DFT results

the reaction Si2H6* → 2 SiH3* on Mo(110) precovered with 7.1 F per nm², 1.12 nm² cell
functional: r2SCAN+rVV10//rev-vdW-DF2
remark: not checked against measurements; the layer rearranges into a higher form than its reference, and a lower one may exist; an adsorbate has partly split; an adsorbed state may be short-lived; it may split as it lands
surface reaction energy ΔE, each adsorbate in its own cell: -1.30 eV

CCH$_{2}$CH$_{2}$CCCH$_{2}$CHC(ads) → CCH$_{2}$CH$_{2}$CCCHCHC(ads) + H(ads) on the Ir(111) surface
functional: rev-vdW-DF2
remark: not checked against measurements
surface reaction energy ΔE, each adsorbate in its own cell: 0.07 eV

on Cu(111), the step BHOC(CH$_{3}$)(CHC(CH$_{3}$)(O))(a) → acac(a) + BH(a), acac: acetylacetonate
functional: rev-vdW-DF2
remark: not checked against measurements
surface reaction energy ΔE, each adsorbate in its own cell: 0.80 eV

CHCHCO(ads) → CCHCO(ads) + H(ads) on the Ru(0001) surface
functional: rev-vdW-DF2
remark: not checked against measurements
surface reaction energy ΔE, each adsorbate in its own cell: -0.20 eV

reaction Al(hfac)* → Al* + hfac* on Rh(111), hfac: hexafluoroacetylacetonate
functional: RPBE//rev-vdW-DF2
remark: this method puts whole depositions too far uphill
surface reaction energy ΔE, each adsorbate in its own cell: 1.32 eV

SiCl$_{2}$SiCl$_{3}$(a) → SiCl$_{3}$(a) + SiCl$_{2}$(a) at the Si-terminated NiSi$_{2}$(111) surface
functional: r2SCAN+rVV10//rev-vdW-DF2
remark: not checked against measurements
surface reaction energy ΔE, each adsorbate in its own cell: -0.26 eV

bare C54 TiSi$_{2}$(001) surface, reaction [C6H6N]* + MoO2Cl2 → Cl* + [C6H6N]MoO2Cl* at a full inhibitor layer of aniline (bound by aniline → C6H6N* + H*; 4.5 per nm²), 1.57 nm² cell
functional: rev-vdW-DF2//r2SCAN+rVV10
remark: not checked against measurements; the slab has a lower form
ΔE$_{rxn}$ (separated reactants → adsorbed products): -1.45 eV
energy of the separated products relative to the separated reactants: 1.27 eV

the reaction MoCl4* + SiH3* → MoCl3* + SiH3Cl* on Si-terminated Mo3Si(110)
functional: RPBE//rev-vdW-DF2
remark: this method puts whole depositions too far uphill
surface reaction energy ΔE, each adsorbate in its own cell: -0.66 eV

elementary step TiBr4* + AlCl2* → AlBrCl2* + TiBr3* on Al-terminated Al3Ti(110)
functional: optB88-vdW//rev-vdW-DF2
remark: this method puts whole depositions too far uphill; the program warned about an electronic state
surface reaction energy ΔE, each adsorbate in its own cell: 0.03 eV

amorphous SiO2 with 4.1 OH per nm², reaction O-H* + Hf(NEtMe)4 → O-Hf(NEtMe)3* + HNEtMe (Hf(NEtMe)4 = tetrakis(ethylmethylamido)hafnium) at a full inhibitor layer of acetic acid (bound by AcOH + OH* → C2H3O2* + H2O; 3.4 per nm²), less one molecule per cell,, 1.45 nm² cell
functional: ωB97M-V//r2SCAN+rVV10
remark: not checked against measurements; one patch of a glass that a learned potential made; the separated products may be too high; the slab has a lower form
energy of the separated products relative to the separated reactants: -1.58 eV

the reaction CH2CH* → CH2C* + H* on Co/Si-terminated CoSi(100)
functional: r2SCAN+rVV10//rev-vdW-DF2
remark: not checked against measurements; the slab's lower magnetic state isn't used
surface reaction energy ΔE, each adsorbate in its own cell: 0.78 eV

otherwise hydrogen-terminated Si(001)-2×1 surface, reaction CH2CH(CH3)2* → H* + CH2C(CH3)2(g) (β-hydride elimination; the group's β H atom goes to the Si atom that bore the alkyl) at the two atoms of one dimer (Si-CH2CH(CH3)2 and Si-H), 2.36 nm² cell
functional: rev-vdW-DF2//r2SCAN+rVV10
remark: not checked against measurements
reaction energy to the separated products: 1.41 eV
reaction energy (to the adsorbed products, before desorption): 1.20 eV
gaseous product desorption energy: 0.21 eV

SiH$_{3}$I* -> SiH$_{3}$* + I* on RhSi(011) with the MnP structure, Si-terminated, in the b < a < c setting
functional: r2SCAN+rVV10//rev-vdW-DF2
remark: not checked against measurements; a pose with a barely broken bond is lower
surface reaction energy ΔE, each adsorbate in its own cell: -1.10 eV

reaction SiF$_{2}$I(a) → SiF$_{2}$(a) + I(a) on δ-Ni$_{2}$Si(100), Ni termination, b < a < c axis convention
functional: optB88-vdW//rev-vdW-DF2
remark: not checked against measurements; a bond is so stretched that an adsorbate may be little more than its pieces
surface reaction energy ΔE, each adsorbate in its own cell: -0.12 eV

GaN(0001), with OH on three in four of the top Ga atoms and H2O on the rest, reaction O-H* + Hf(NMe2)4 → O-Hf(NMe2)3* + HNMe2 (first ligand exchange), 1.05 nm² cell
functional: rev-vdW-DF2//r2SCAN+rVV10
remark: not checked against measurements; other bonds change too; the polar slab has an unscreened field
overall reaction energy, from separated reactants to separated products: -2.59 eV
ΔE$_{rxn}$ from the separated reactants to the adsorbed products, prior to desorption: -1.96 eV

surface reaction CH$_{2}$NC* → CHNC* + H* on the Si-terminated IrSi(011) surface (axes b < a < c)
functional: r2SCAN+rVV10//rev-vdW-DF2
remark: not checked against measurements
surface reaction energy ΔE, each adsorbate in its own cell: 0.46 eV

the reaction MoO(NH3)Cl4* → MoOCl4* + NH3* on Mo/N-terminated β-Mo2N(001)
functional: rev-vdW-DF2
remark: this method puts whole depositions too far uphill; the program warned about an electronic state
surface reaction energy ΔE, each adsorbate in its own cell: -1.54 eV

CH$_{3}$CO* → CH$_{3}$C* + O* on the Al-terminated RuAl(100) surface
functional: r2SCAN+rVV10//rev-vdW-DF2
remark: not checked against measurements
surface reaction energy ΔE, each adsorbate in its own cell: 0.33 eV

decomposition of adsorbed SiH$_{2}$I to adsorbed SiHI and adsorbed H on the silicon-terminated (10$\bar{1}$1) face of hexagonal MoSi$_{2}$
functional: RPBE//rev-vdW-DF2
remark: not checked against measurements; the surface itself rearranges
surface reaction energy ΔE, each adsorbate in its own cell: -0.47 eV

AlN(10$\bar{1}$0) surface passivated with one fluorine atom on every top-layer aluminum and one hydrogen atom on every top-layer nitrogen, etch step *AlF + *NH + HCl(g) → *AlF-Cl + *NH-H (HCl splitting its H-Cl bond over AlF and NH), 0.93 nm² cell
functional: HSE06-D3(BJ)//r2SCAN+rVV10
remark: not checked against measurements; other bonds change too
energy change on forming the product from the separated reactants at the most favourable site identified: 1.40 eV

reaction Sc(N(CH3)2)3* → Sc(CH3NCH2)(N(CH3)2)2* + H* on Al/Sc-terminated Al3Sc(111)
functional: rev-vdW-DF2
remark: this method puts whole depositions too far uphill
surface reaction energy ΔE, each adsorbate in its own cell: -0.02 eV

a-Si$_{3}$N$_{4}$ slab terminated by NH$_{2}$ (4.3 nm⁻²) and NH (4.3 nm⁻²), reaction [C2H3O2]* + RuCpEt(CO)2 → [C2H3O2]Ru(C5H5)Et(CO)* + CO (RuCpEt(CO)2 = dicarbonyl(cyclopentadienyl)(ethyl)ruthenium) at a full inhibitor layer of acetic acid (bound by AcOH + NH2* → C2H3O2* + NH3; 4.3 per nm²), 1.16 nm² cell
functional: ωB97M-V//r2SCAN+rVV10
remark: not checked against measurements; its edge-sharing tetrahedra may be unusually reactive; one patch of a glass that a learned potential made; the separated products may be too high; the slab has a lower form
energy of the separated products relative to the separated reactants: 0.89 eV

OH-covered a-InGaZnO$_{4}$ with 6.9 OH nm⁻², reaction O-H* + O-ZrCl3* → (O)2ZrCl2* + HCl (later ligand exchange; following O-H* + ZrCl4 → O-ZrCl3* + HCl; the grafted Zr is bonded to one O and one OH of the surface), 1.16 nm² cell
functional: r2SCAN+rVV10
remark: not checked against measurements; one patch of a glass that a learned potential made
reaction energy to the separated products: 1.53 eV

Ag(111) with 0.9 Br per nm² on its terrace, etch step *AgBr + *Br → AgBr2(g) (the Ag is an adatom, and takes Br from the terrace), 1.15 nm² cell
functional: r2SCAN+rVV10
remark: not checked against measurements; the open-shell product is less sure
reaction energy to the separated products: 3.82 eV
E$_{des}$ of the gaseous product: 3.84 eV
ΔE$_{des}$ of the volatile product from its most stable adsorbed configuration located: 3.93 eV

amorphous Al$_{2}$O$_{3}$ film surface with an areal OH density of 7.2/nm², reaction O-H* + MoO2Cl2 → O-MoO2Cl* + HCl at a full inhibitor layer of ethanethiol (bound by EtSH + OH* → C2H5S* + H2O; 4.5 per nm²), 1.11 nm² cell
functional: r2SCAN+rVV10
remark: not checked against measurements; one patch of a glass that a learned potential made; the separated products may be too high; the slab has a lower form
energy of the separated products relative to the separated reactants: 0.00 eV

amorphous TiO2, reaction Ti-O + H2O → Ti-OH + H-O of one molecule with one Ti-O bond, at one 1.82 Å bond picked for a low product, with the attacked Ti bonded to 5 O, and the leaving O to 2 Ti at an angle of 146° to the bond
functional: r2SCAN+rVV10
remark: this method missed its lab check on reaction energies; a learned potential made the glass; other bonds change too; the search is unsure in glasses with a metal; the attacked bond doesn't fully break
reaction energy relative to the gas-phase molecule and the pristine glass (negative = exothermic): -0.90 eV

dissociation step *RhCl(PF$_{3}$) → *RhCl + *PF$_{3}$ on the (110) facet of RhAl terminated by both Al and Rh
functional: rev-vdW-DF2
remark: this method puts whole depositions too far uphill
surface reaction energy ΔE, each adsorbate in its own cell: 0.29 eV

the reaction CHCHC* → CHC* + CH* on Si-terminated TiSi(210) (axes b < c < a)
functional: optB88-vdW//rev-vdW-DF2
remark: not checked against measurements
surface reaction energy ΔE, each adsorbate in its own cell: 0.61 eV

reaction Ti(CH3CH(CH3)O)2(NH3)* → Ti(CH3CH(CH3)OH)(CH3CH(CH3)O)(NH2)* on N/Ti-terminated TiN(100)
functional: r2SCAN+rVV10//rev-vdW-DF2
remark: this method puts whole depositions too far uphill
surface reaction energy ΔE, each adsorbate in its own cell: 0.77 eV

SiBrI* → SiI* + Br* on the Si-terminated TaSi$_{2}$(10$\bar{1}$2) surface
functional: rev-vdW-DF2
remark: not checked against measurements
surface reaction energy ΔE, each adsorbate in its own cell: -0.83 eV

reaction ring-C6* → chain-C6* on Al/Ni-terminated NiAl(110), chain-C6: a chain of bare carbon atoms, ring-C6: a ring of bare carbon atoms
functional: rev-vdW-DF2
remark: not checked against measurements
surface reaction energy ΔE, each adsorbate in its own cell: -1.20 eV

CHCHC(ads) → CCHC(ads) + H(ads) on the Ni(111) surface
functional: rev-vdW-DF2
remark: not checked against measurements
surface reaction energy ΔE, each adsorbate in its own cell: 0.14 eV